Formula & System & Theory & Remark & Result \\
\hline
isolated Mo adatom on W(110) with 25% In in the top layer & - & transition-state theory on PBEsol with r2SCAN+rVV10's prefactor & not checked against measurements; the added element's arrangement is assumed & single-path hopping rate in the most favorable direction at 25 °C 1.1e-25 s⁻¹; single-path hopping rate in the most favorable direction at 100 °C 4.8e-18 s⁻¹; single-path hopping rate in the most favorable direction at 250 °C 2.5e-09 s⁻¹; single-path hopping rate in the most favorable direction at 400 °C 0.00017 s⁻¹ \\
N occupying the oxygen site in underdense a-InGaZnO4 (ρ = 5.24 g cm⁻³) & O site originally coordinated by Ga (1.87 Å) and two In (2.11 and 2.15 Å) & HISS & a learned potential made the glass; not checked against measurements, and a related check on crystals missed; a single hole may be bound too weakly; one site in one model & trap depth E_c − E_t (0/+) 1.45 eV; trap depth E_c − E_t (-/0) 1.68 eV; trap level E_t − E_v (0/+) 2.00 eV; trap level E_t − E_v (-/0) 1.76 eV \\
amorphous indium gallium oxide with an atomic In:Ga ratio of 2:1 & O atom (bonded to 3 In and 1 Ga at 1.83 to 2.60 Å) (the lower in coupling of 2 such), non-defective cell, melt-quench realization 2 & r²SCAN & such values missed their lab check; a learned potential made the glass & ¹⁷O quadrupole coupling C_Q (eQV_zz/h) -3.93 MHz; electric-field-gradient (EFG) asymmetry η 0.75 \\
amorphous 4:1:1 indium-gallium-zinc oxide & O atom (bonded to 4 In; to 3 In without the defect; 2.67 Å from the defect) at an O vacancy holding one H (charge +1; as H on metal; the missing O was bonded to 4 In; nearest metals In at 2.0 Å, In at 2.1 Å, In at 2.2 Å, In at 2.8 Å and In at 3.7 Å) & r²SCAN & not checked against measurements; a learned potential made the glass; without the cell's charged background, about 0.2 eV higher per unit of positive charge; with the core hole its sign may differ & initial-state O 1s binding energy relative to the average for oxygen in the defect-free film 0.19 eV; O 1s BE shift (initial state only, same atom, defective minus pristine) 0.64 eV \\
interstitial O in a stack of monoclinic HfO2(001) between TiN(111) electrodes & 3.5 Å inside the electrode from interface 1, 6.3×10¹³ per cm² & GGA-PBEsol & one site in one model; the defect moves or rebonds away from this site; only metastable here & net Bader charge of the O atom -1.40 e \\
an isolated pair of neutral As and Pd atoms & lowest electronic state found, spin-unrestricted & scalar-relativistic LDA & unlike r2SCAN's & N↑ − N↓ at 1.4 Å separation 1; N↑ − N↓ at 1.5 Å separation 1; N↑ − N↓ at 2 Å separation 1; N↑ − N↓ at 2.2 Å separation 1 \\
adsorbed Cp layer on the Al-terminated Al3Ti(110) surface & supercell area of 1.87 nm² & optB88-vdW//rev-vdW-DF2 & not checked against measurements & integral formation energy per adsorbate at 0.5 nm⁻², CH4(g)/H2(g) references 5.12 eV; integral formation energy per adsorbate at 1.1 nm⁻², CH4(g)/H2(g) references 5.11 eV; integral formation energy per adsorbate at 1.6 nm⁻², CH4(g)/H2(g) references 5.11 eV; integral formation energy per adsorbate at 2.1 nm⁻², CH4(g)/H2(g) references 5.11 eV; integral formation energy per adsorbate at 2.7 nm⁻², CH4(g)/H2(g) references 5.20 eV; integral formation energy per adsorbate at 3.2 nm⁻², CH4(g)/H2(g) references 5.25 eV \\
amorphous Al2O3 with 7.2×10¹⁴ OH/cm² & reaction [C4H12NSi]* + Mo(MeCp)(CO)2(NO) → [C4H12NSi]Mo(MeCp)(CO)(NO)* + CO (Mo(MeCp)(CO)2(NO) = dicarbonyl(methylcyclopentadienyl)(nitrosyl)molybdenum) at a full inhibitor layer of bis(dimethylamino)dimethylsilane (bound by SiMe2(NMe2)2 + H* → SiC4H12N* + C2H7N; 1.8 per nm²), less one molecule per cell,, surface cell area 1.11 nm², p = 10 Pa & transition-state theory on rev-vdW-DF2//r2SCAN+rVV10 & not checked against measurements; an unconfirmed saddle; one patch of a glass that a learned potential made; the slab has a lower form; with estimated vibrations & log10(net TOF / s⁻¹) at 150 °C, without competing reactions -17.3; log10(net TOF / s⁻¹) at 250 °C, without competing reactions -14.4; log10(net TOF / s⁻¹) at 350 °C, without competing reactions -12.4 \\